Calculations on Sb on the S site (SbS) (site 2 of 5) in monoclinic Hf2Sn2S5Se3 (Pm, no. 6) (1-in-10 replacement) with r2SCAN+rVV10 (remark: doubtful: it includes the strain energy of another functional's geometry) yield an energy of substitution of 3.38 eV.